Within HSE06 on r2SCAN+rVV10 geometries, P42/nmc-phase HfO₂ whose cation sites are 12.5% Sc and whose O sites are 3.12% vacant, the vacancies compensating the dopant (clamped to the polar phase's (001) plane at -2% biaxial strain, in its own lowest orientation, one quasi-random Hf28Sc4O62 cell) (remark: not checked against measurements; the tetragonal cell is distorted, and is tetragonal only on average) is found to have a calculated band gap (counting any defect levels) of 6.0 eV.
Within HSE06 on r2SCAN+rVV10 geometries, La,Ti-codoped polar orthorhombic (Pca2_1) Hf₀.₅Zr₀.₅O₂ with La on 6.25% and Ti on 3.12% of the cation sites and compensating vacancies on 1.56% of the O sites (stress-free, one quasi-random Zr15Hf14La2TiO63 cell, uniform polarization reversal with the polar and spacer layers swapping roles) is found to have a calculated band gap (at the transition state) of 4.8 eV.
polar orthorhombic (Pca21) ZrO2 with Al on 6.25% of the cation sites and Ta on 6.25% of the cation sites ((001) film at 0% biaxial strain, one quasi-random Zr28Al2Ta2O64 cell) was studied in LDA (remark: not checked against measurements), where its calculated band gap (counting any defect levels) equals 3.7 eV.
cation-codoped polar orthorhombic ZrO₂ containing Al (6.25% of cation sites) and W (3.12% of cation sites) (stress-free, one quasi-random Zr29Al2WO64 cell) was studied in r2SCAN+rVV10 (remark: not checked against measurements), where its calculated band gap (counting any defect levels) equals 3.1 eV.
planar-constrained hexagonal h-Al₀.₆₇Sc₀.₃₃N with 8.33% of the cations replaced by La (clamped to the wurtzite phase's (0001) plane at -1% biaxial strain, one quasi-random Al28Sc16La4N48 cell) was studied in LDA (remark: the same calculation in HSE06 missed its lab check), where its calculated band gap (counting any defect levels) equals 1.0 eV.
beryllium- and tin-codoped wurtzite GaN, with 16.7% and 16.7% of cation sites occupied, respectively (stress-free, one quasi-random Ga32Be8Sn8N48 cell, lowest unconstrained path found for polarization reversal in 48 formula units) was studied in HSE06 on r2SCAN+rVV10 geometries, where its calculated band gap (at the transition state) equals 2.2 eV.
Within HSE06 on r2SCAN+rVV10 geometries, wurtzite AlN alloyed with Gd at 41.7% of the cation sites (stress-free, one quasi-random Al28Gd20N48 cell, lowest unconstrained path found for polarization reversal in 48 formula units) (remark: 4f levels left out) is found to have a calculated band gap (at the transition state) of 2.9 eV.
Within HSE06 on r2SCAN+rVV10 geometries, t-phase (P42/nmc) HfO₂ with Ta dopants on 12.5% and compensating vacancies on 3.12% of the cation sublattice (stress-free, one quasi-random Hf27Ta4O64 cell) (remark: not checked against measurements; the tetragonal cell is distorted, and is tetragonal only on average) is found to have a calculated band gap (counting any defect levels) of 5.3 eV.
antipolar orthorhombic (Pbca) Hf0.5Zr0.5O2 with Y on 6.25% of the cation sites and compensating vacancies on 1.56% of the O sites (clamped to the polar phase's (111) plane at -1% biaxial strain, in its own lowest orientation, one quasi-random Hf15Zr15Y2O63 cell) was studied in HSE06 on r2SCAN+rVV10 geometries (remark: not checked against measurements), where its calculated band gap (counting any defect levels) equals 5.0 eV.
Within HSE06 on r2SCAN+rVV10 geometries, layered hexagonal Al₀.₇₅Sc₀.₂₅N (layers constrained to be planar) doped with 18.8% Ca on the cation sublattice and charge-compensated by 6.25% vacancies on the N sublattice (stress-free, one quasi-random Al27Sc12Ca9N45 cell) (remark: this method missed its lab check) is found to have a calculated band gap (counting any defect levels) of 1.8 eV.
Within r2SCAN+rVV10, zinc- and silicon-codoped wurtzite AlN, with 8.33% and 8.33% of cation sites occupied, respectively ((0001) film at +3% biaxial strain, one quasi-random Al40Zn4Si4N48 cell) (remark: the same calculation in HSE06 missed its lab check) is found to have a calculated band gap (counting any defect levels) of 3.4 eV.
polar orthorhombic (Pca21) HfO2 with Cd on 9.38% of the cation sites and compensating vacancies on 4.69% of the O sites (stress-free, one quasi-random Hf29Cd3O61 cell) was studied in r2SCAN+rVV10 (remark: not checked against measurements), where its calculated band gap (counting any defect levels) equals 3.4 eV.